Computed values

With GGA-PBEsol, we obtain for fcc Ir Σ9 (221)[1-10] symmetrical tilt grain boundary with Mg impurity (one solute per 0.89 nm² of boundary area) (remark: the same calculation in r2SCAN missed its lab check) a solute binding energy at the most stable site relative to a substitutional site in bulk Ir, negative if bound of -0.20 eV.